DFT results

Crystal	Space group	Functional	Remark	Excess enthalpy over a mechanical mixture of C2 Ga5N3As2 and C2 Al5N3As2 [meV per atom]
Al3Ga2N3As2	C2, no. 5	DFT-HSE06	-	33.62
Al2Ga3N3As2	C2, no. 5	DFT (LDA)	doubtful: it includes the strain energy of another functional's geometry	25.58